With r2SCAN, we obtain for Sr2Pd4Ge3P (P-4m2) a reflectance (450 nm) of 38 %, a reflectance (550 nm) of 61 %, a reflectance (633 nm) of 68 % and a reflectance (650 nm) of 69 %.

Calculations on P6 Ta5 Ti5 (Amm2) with r2SCAN yield a reflectance (450 nm) of 52 %, a reflectance (550 nm) of 55 %, a reflectance (633 nm) of 58 % and a reflectance (650 nm) of 58 %.

With r2SCAN+rVV10, we obtain for Bi3 Pt1 (Im-3) a reflectance (450 nm) of 58 %, a reflectance (550 nm) of 59 %, a reflectance (633 nm) of 64 % and a reflectance (650 nm) of 64 %.

Calculations on Ga1 La2 Si2 (C2/m) with r2SCAN yield a reflectance (450 nm) of 47 %, a reflectance (550 nm) of 47 %, a reflectance (633 nm) of 50 % and a reflectance (650 nm) of 49 %.

Calculations on La4 Mg1 Y1 (P4/mmm) with r2SCAN yield a reflectance (450 nm) of 66 %, a reflectance (550 nm) of 64 %, a reflectance (633 nm) of 64 % and a reflectance (650 nm) of 64 %.

Calculations on Ti2Zn3Ga (Pmm2) with r2SCAN yield a reflectance (450 nm) of 39 %, a reflectance (550 nm) of 43 %, a reflectance (633 nm) of 48 % and a reflectance (650 nm) of 49 %.

Calculations on Zr5AgIn3 (P63/mcm) with r2SCAN yield a reflectance (450 nm) of 43 %, a reflectance (550 nm) of 45 %, a reflectance (633 nm) of 53 % and a reflectance (650 nm) of 54 %.

With r2SCAN, we obtain for Ru6 Ta1 Y5 (Immm) a reflectance (450 nm) of 39 %, a reflectance (550 nm) of 46 %, a reflectance (633 nm) of 48 % and a reflectance (650 nm) of 48 %.

With r2SCAN, we obtain for Au1 Pt1 Zr1 (Cmcm) a reflectance (450 nm) of 47 %, a reflectance (550 nm) of 45 %, a reflectance (633 nm) of 41 % and a reflectance (650 nm) of 40 %.

With r2SCAN, we obtain for La2 Li1 Ni4 Si3 (P-4m2) a reflectance (450 nm) of 44 %, a reflectance (550 nm) of 47 %, a reflectance (633 nm) of 55 % and a reflectance (650 nm) of 54 %.

Calculations on PuRuAsH2 (Cmcm) with r2SCAN yield a reflectance (450 nm) of 39 %, a reflectance (550 nm) of 45 %, a reflectance (633 nm) of 47 % and a reflectance (650 nm) of 47 %.

With r2SCAN+rVV10, we obtain for Co3PdSe8 (C2/m) a reflectance (450 nm) of 53 %, a reflectance (550 nm) of 51 %, a reflectance (633 nm) of 51 % and a reflectance (650 nm) of 52 %.

With r2SCAN, we obtain for B1 Ca1 Ru2 Zn2 (P4/mmm) a reflectance (450 nm) of 45 %, a reflectance (550 nm) of 42 %, a reflectance (633 nm) of 35 % and a reflectance (650 nm) of 35 %.

Calculations on Pt2 Ru3 V3 (Pmmm) with r2SCAN yield a reflectance (450 nm) of 66 %, a reflectance (550 nm) of 65 %, a reflectance (633 nm) of 65 % and a reflectance (650 nm) of 64 %.

With r2SCAN, we obtain for Ca2 Ga1 Zn2 (C2/c) a reflectance (450 nm) of 59 %, a reflectance (550 nm) of 65 %, a reflectance (633 nm) of 70 % and a reflectance (650 nm) of 70 %.

With r2SCAN, we obtain for Gd2 Zn17 (R-3m) a reflectance (450 nm) of 64 %, a reflectance (550 nm) of 61 %, a reflectance (633 nm) of 59 % and a reflectance (650 nm) of 59 %.